Simulation summary

According to r2SCAN+rVV10 shifted to the HSE06 gap, FrLiMgS2 (I-4m2) has a refractive index at long wavelengths of 1.98, an electronic permittivity of 3.94, a refractive index at 589 nm of 2.04, a birefringence at long wavelengths of 0.007, a birefringence at 589 nm of 0.007 and a Abbe number of 24.
According to r2SCAN shifted to the HSE06 gap, Ba2TmSbO6 (Fm-3m, cubic) (remark: 4f levels left out) has a refractive index at long wavelengths of 1.93, an electronic permittivity of 3.73, a refractive index at 589 nm of 1.96, a Abbe number of 48, an onset of direct absorption at 1 per μm of 6.04 eV and a computed onset above band gap of 0.51 eV.